[r²SCAN] tetragonal InZn2Pd5Ca2 (P4/mbm): In 5p electron count per atom (filled states) = 2.4, centroid of the occupied In 5p PDOS (EF = 0) = -2.54 eV